{"compound": "CuAlTeSe", "space_group": "I2_12_12_1", "method": "r²SCAN", "pressure derivative of the highest mode frequency [cm-1/GPa]": 6.2, "mode gamma of the highest-energy phonon": 1.13, "minimum of −∂ln ω_i/∂ln V over modes with ω_i ≥ 50 cm-1": -1.3, "incompressibility [GPa]": 62}
{"compound": "Ca4SbAsO", "space_group": "I4mm", "method": "r²SCAN", "pressure derivative of the highest mode frequency [cm-1/GPa]": 15.9, "mode gamma of the highest-energy phonon": 2.26, "minimum of −∂ln ω_i/∂ln V over modes with ω_i ≥ 50 cm-1": -0.3, "incompressibility [GPa]": 54}
{"compound": "MAX-phase Ta2GaC", "method": "r²SCAN", "pressure derivative of the highest mode frequency [cm-1/GPa]": 3.4, "mode gamma of the highest-energy phonon": 1.05, "minimum of −∂ln ω_i/∂ln V over modes with ω_i ≥ 50 cm-1": 0.9, "incompressibility [GPa]": 209}
{"compound": "CaMg2As2", "space_group": "P-3m1", "method": "r²SCAN", "pressure derivative of the highest mode frequency [cm-1/GPa]": 4.5, "mode gamma of the highest-energy phonon": 0.86, "minimum of −∂ln ω_i/∂ln V over modes with ω_i ≥ 50 cm-1": 0.86, "incompressibility [GPa]": 55}
{"compound": "alpha-Zn3(PO4)2", "method": "r²SCAN", "pressure derivative of the highest mode frequency [cm-1/GPa]": -4.6, "mode gamma of the highest-energy phonon": -0.12, "incompressibility [GPa]": 30}
{"compound": "Fe2TiSi", "space_group": "Fm-3m", "method": "r²SCAN", "pressure derivative of the highest mode frequency [cm-1/GPa]": 2.7, "mode gamma of the highest-energy phonon": 1.90, "minimum of −∂ln ω_i/∂ln V over modes with ω_i ≥ 50 cm-1": 1.62, "incompressibility [GPa]": 251}
{"compound": "Ag2Al2Te3Se", "space_group": "C2", "method": "r²SCAN+rVV10", "pressure derivative of the highest mode frequency [cm-1/GPa]": 7.2, "mode gamma of the highest-energy phonon": 1.09, "minimum of −∂ln ω_i/∂ln V over modes with ω_i ≥ 50 cm-1": -0.2, "incompressibility [GPa]": 52}
{"compound": "tetragonal Y2Ge2O7", "method": "r²SCAN", "pressure derivative of the highest mode frequency [cm-1/GPa]": 4.2, "mode gamma of the highest-energy phonon": 0.70, "minimum of −∂ln ω_i/∂ln V over modes with ω_i ≥ 50 cm-1": -2.2, "incompressibility [GPa]": 147}